First-principles data

## transition state of the gas-phase reaction Ru(cyclo[CHCHCHCHN])(EtCp) + Si(CH3)(OSiH3)3 → Ru(cyclo[CHCHCHCHN])(CH3) + Si(OSiH3)3(cyclo[C(CH2CH3)CHCHCHCH]), singlet path, step 2 of 2; second reactant: a molecular model of a methyl; surface modeled: a low-k organosilicate
ωB97X-D3(BJ) results
Si-C distance (bond that the reaction forms): 2.05 Å
Si-C Mayer bond order (bond that the reaction forms): 0.72

## gas-phase ligand exchange between SiCl3CH2CH3 and Zn(C2H5)2 to form SiCl2(CH2CH3)2 and Zn(C2H5)Cl
ωB97X-D3(BJ) results
Si-C distance (new bond in the first product): 1.85 Å
Si-C Mayer bond order (new bond in the first product): 1.12
Hirshfeld charge on the Si in the first product: 0.37 e
Zn-Cl distance (new bond in the second product): 2.11 Å
Zn-Cl Mayer bond order (new bond in the second product): 1.02
Hirshfeld charge on the Zn in the second product: 0.50 e